Simulation summary

1. MgRhCoSi [F-43m, no. 216], (110)-oriented surface, film thickness 8.2 Å: vdW-DF3-opt2 electronic density of states near the Fermi level (within about 0.2 eV) 0.636 states/eV per atom
2. Hf2In5 [P4/mbm, no. 127], (100)-oriented surface, film thickness 15.3 Å: r²SCAN electronic density of states near the Fermi level (within about 0.2 eV) 0.672 states/eV per atom
3. Mn2Ga2Si, (0001) film, about 10 Å thick (on the ordered crystal's own axes), with In for the outermost Ga: r²SCAN electronic density of states near the Fermi level (within about 0.2 eV) 0.575 states/eV per atom, spin polarization ratio near the Fermi energy -43.39 %, largest local magnetic moment (spin contribution) 3.094 μB
4. AgCu [P4/mmm, no. 123], (110)-oriented surface, film thickness 4.1 Å: vdW-DF-C09 (remark: doubtful) electronic density of states near the Fermi level (within about 0.2 eV) 0.240 states/eV per atom
5. CoPt2Ni2 [R3m, no. 160], (11-20)-oriented surface, film thickness 9.2 Å: BEEF-vdW electronic density of states near the Fermi level (within about 0.2 eV) 1.406 states/eV per atom, spin polarization ratio near the Fermi energy -59.77 %, largest local magnetic moment (spin contribution) 1.988 μB
6. Mg2Pd2In3 [C2/m]: vdW-DF-cx electronic density of states near the Fermi level (within about 0.2 eV) 0.282 states/eV per atom
7. Mn4Fe2PtNi3 [P4mm], (110) surface, 6.0 Å film: HSE06 electronic density of states near the Fermi level (within about 0.2 eV) 0.261 states/eV per atom, spin polarization ratio near the Fermi energy -5.19 %, largest local magnetic moment (spin contribution) 4.126 μB
8. BaCa2Mg2Sn2 [R-3m, no. 166]: HSE06 electronic density of states near the Fermi level (within about 0.2 eV) 0.188 states/eV per atom
9. double perovskite Sr2CuOsO6: LDA electronic density of states near the Fermi level (within about 0.2 eV) 0.759 states/eV per atom, largest local magnetic moment (spin contribution) 0.001 μB
10. CoPd2 [Immm, no. 71]: AM05 electronic density of states near the Fermi level (within about 0.2 eV) 1.035 states/eV per atom, mean magnitude of the group velocity on the Fermi surface 3.020 10⁵ m/s, spin polarization ratio near the Fermi energy -74.18 %, largest local magnetic moment (spin contribution) 2.037 μB
11. LiEuO2 [Pnma], (100) surface, 5.6 Å film: PBEsol electronic density of states near the Fermi level (within about 0.2 eV) 1.241 states/eV per atom, spin polarization ratio near the Fermi energy 100 %, largest local magnetic moment (spin contribution) 6.012 μB
12. HfCoAs [Pnma, no. 62], (001)-oriented surface, film thickness 10.7 Å: r²SCAN electronic density of states near the Fermi level (within about 0.2 eV) 0.561 states/eV per atom
13. Pd2B [Pnnm, no. 58], (010)-oriented surface, film thickness 5.1 Å: PBEsol (remark: doubtful) electronic density of states near the Fermi level (within about 0.2 eV) 0.479 states/eV per atom
14. LaYBiTe [R3m], (11-20) surface, 6.7 Å film: r²SCAN electronic density of states near the Fermi level (within about 0.2 eV) 0.460 states/eV per atom
15. Ca4IrPt [C2/c, no. 15], (001)-oriented surface, film thickness 10.5 Å: MS-PBEl electronic density of states near the Fermi level (within about 0.2 eV) 0.561 states/eV per atom
16. Fe5Ga [C2/m, no. 12]: PBEsol electronic density of states near the Fermi level (within about 0.2 eV) 0.678 states/eV per atom, spin polarization ratio near the Fermi energy 5.78 %, G_Hill 87.43 GPa, E_Hill 228.1 GPa, largest local magnetic moment (spin contribution) 2.284 μB, Hill-averaged Poisson ratio 0.304
17. MgPdF4, (010)-oriented slab, film thickness ca. 13 Å, Miller indices {110} in the underlying tetragonal lattice, Cl substitution at the outermost F positions: PBEsol electronic density of states near the Fermi level (within about 0.2 eV) 0.757 states/eV per atom
18. Al2Cu [P21/m], (010) surface, 9.7 Å film: r²SCAN (remark: doubtful) electronic density of states near the Fermi level (within about 0.2 eV) 0.278 states/eV per atom
19. GeSb2Te4 [R-3m, no. 166], (10-11)-oriented surface, film thickness 11.0 Å: r²SCAN electronic density of states near the Fermi level (within about 0.2 eV) 0.231 states/eV per atom
20. Ba2Zn [I4/mmm], (110) surface, 11.5 Å film: PBEsol electronic density of states near the Fermi level (within about 0.2 eV) 1.087 states/eV per atom
21. CuS2 [R-3m], (10-10) surface, 8.4 Å film: HSE06 (remark: doubtful: the cells may differ in a second way, such as a distortion that only some of them made, so their differences needn't come from the stated change) electronic density of states near the Fermi level (within about 0.2 eV) 0.216 states/eV per atom
22. VW8 [I4/mmm]: HSE06 electronic density of states near the Fermi level (within about 0.2 eV) 0.304 states/eV per atom
23. D0a TiCu3, (100)-oriented surface, film thickness 4.3 Å: PBEsol electronic density of states near the Fermi level (within about 0.2 eV) 1.032 states/eV per atom
24. Sc5Co2 [C2/c, no. 15], (110)-oriented surface, film thickness 10.8 Å: PBEsol electronic density of states near the Fermi level (within about 0.2 eV) 1.064 states/eV per atom
25. InSnBi [F-43m, no. 216], (110)-oriented surface, film thickness 7.8 Å: r²SCAN electronic density of states near the Fermi level (within about 0.2 eV) 0.367 states/eV per atom
26. MgNi6Ga8 [R-3, no. 148], (0001)-oriented surface, film thickness 9.6 Å: r2SCAN-L electronic density of states near the Fermi level (within about 0.2 eV) 0.326 states/eV per atom
27. Eu3Bi2S4F4 [I4/mmm, no. 139], ultrathin sheet, 2-layer: BEEF-vdW electronic density of states near the Fermi level (within about 0.2 eV) 2.322 states/eV per atom, spin polarization ratio near the Fermi energy 92.68 %, largest local magnetic moment (spin contribution) 6.550 μB
28. LaIrGe [P213], (001) surface, 6.5 Å film: r2SCAN+D3(BJ)-ATM electronic density of states near the Fermi level (within about 0.2 eV) 0.676 states/eV per atom
29. Zr4Co [Ibam, no. 72], (010)-oriented surface, film thickness 12.6 Å: PBEsol electronic density of states near the Fermi level (within about 0.2 eV) 1.401 states/eV per atom
30. CaRhBi2 [P4/nmm, no. 129]: HSE06 electronic density of states near the Fermi level (within about 0.2 eV) 0.585 states/eV per atom
31. Au2InSn, (100)-oriented slab, ~8 Å slab cut parallel to the {11-20} planes of the hexagonal parent structure: LDA (remark: doubtful) electronic density of states near the Fermi level (within about 0.2 eV) 0.456 states/eV per atom
32. YSc5P6 [C2/m, no. 12], (010)-oriented surface, film thickness 16.9 Å: r²SCAN electronic density of states near the Fermi level (within about 0.2 eV) 0.179 states/eV per atom